Calculated properties

[r²SCAN] rhombohedral B2Al3P2As3 in No. 160: volume = 18 Å³ per atom
[revPBE0] monoclinic Mg2ZrTiO6 in No. 12: computed smallest direct gap = 4.678 eV